Simulation summary

| Formula | Symmetry | Case | Functional | Remark | Result |
|---|---|---|---|---|---|
| Pca2_1 ZrO2:Ca with 3.12% Ca on the cation sublattice and 1.56% compensating plus 1.56% uncompensated V_O on the O sublattice | - | fully relaxed, one Zr31CaO62 special quasirandom structure (SQS), single-domain, x_1 along the long axis and x_3 along P, with P referenced to fluorite | DFT (LDA) | not checked against measurements | C11 378 GPa; C22 371 GPa; C33 360 GPa; C23 130 GPa; C13 133 GPa; C12 163 GPa |
| scission of chemisorbed CH3CH2CHC into adsorbed CH3CHCHC and adsorbed H on CsCl-type RuSi(110) with Ru/Si termination | - | - | RPBE//rev-vdW-DF2 | not checked against measurements | reaction energy for separately adsorbed reactants and products 0.49 eV |
| tetragonal moly disilicide | I4/mmm, No. 139 | unsupported (001) film with a thickness of 0.78 nm, made, 6 atomic planes, both sides ending in Si 1.29 Å above the adjacent Mo plane as cut, ordered Cl overlayer adsorbed on the upper side at 9.7 atoms nm⁻², current in the [010] direction at 300 K | DFT (r2SCAN) | not checked against measurements; the adsorbed atoms are so close that they probably repel and overlap | ballistic conductance per unit width 5.01 G₀/nm; area-normalized ballistic conductance 0.497 ×10¹⁵ S/m²; (G_bal/A)/(G_bal/A)_bulk 4.59; conductivity relative to bulk at the same constant relaxation time 3.19 |
| β-Si3N4(0001) with 6.0 × 10¹⁴ F/cm² and 6.0 × 10¹⁴ NH/cm², after taking up 1.3 × 10¹⁴ HF/cm² | - | periodic surface cell, 1.50 nm² in area | HSE06//r²SCAN+rVV10 | a rebuilt layer, which a real surface needn't reach | E_VBM − E_vac for the upper half of the slab -7.00 eV; LUMO energy of the top half of the slab with respect to the vacuum level -1.00 eV |
| initially bare monoclinic ZrO2(-111), after adsorbing 5.3 HCl per nm² | - | removal of one surface atom as ZrCl4(g), 1.33 nm² cell | RPBE//r²SCAN+rVV10 | not checked against measurements; a rebuilt layer, which a real surface needn't reach; an upper bound | minimum removal energy over the sites sampled, any ligands coming from the surface 2.45 eV |
| amorphous InGaZnO4 | - | O atom (bonded to 1 Ga and 3 Zn; 2.73 Å from the defect) at an O vacancy holding one H (charge -1; as H on metal; the missing O was bonded to 2 In and 2 Zn; nearest metals In at 2.0 Å, Zn at 2.0 Å, In at 2.5 Å, Zn at 2.8 Å and Ga at 3.6 Å) | DFT (r2SCAN) | not checked against measurements; a learned potential made the glass; it may ionize in a larger cell; metals trap two of the electrons, and in HSE06 such forms are almost never as stable as charge +1; without the cell's charged background, about 0.2 eV higher per unit of positive charge; with the core hole its sign may differ | initial-state oxygen 1s core-electron binding energy minus its mean value in the film without defects 0.20 eV; change in the atom's initial-state O 1s binding energy on introducing the defect 0.36 eV |
| amorphous gallium-zinc oxide (5:1 Ga:Zn) | - | O atom (bonded to 2 Ga and 1 Zn; 2.77 Å from the defect) at an O vacancy holding two H (charge +2; as one H on metal and a hydroxyl; the missing O was bonded to 2 Ga and 2 Zn; nearest metals Ga at 1.8 Å, Zn at 2.2 Å, Ga at 2.3 Å, Zn at 2.5 Å and Ga at 3.2 Å) | LAK on r²SCAN geometries | such values missed their lab check; a learned potential made the glass | C_Q(¹⁷O) 5.33 MHz |
| elementary step *SiH3OC(CH3)(CHC(CH3)(O)) → *acac + *SiH3 over PtSi(011) (Si-terminated, cell with b < a < c) | - | acac: acetylacetonate | harmonic transition-state theory on r²SCAN+rVV10//rev-vdW-DF2 | the same calculation in rev-vdW-DF2 missed its lab check on barriers; a lower, chelated state may have been missed; the saddle is mainly another motion than the bond's breaking | log10(k_f/s⁻¹) at 200 °C -0.5; log10(k_f/s⁻¹) at 300 °C 1.9; log10(k_f/s⁻¹) at 400 °C 3.6 |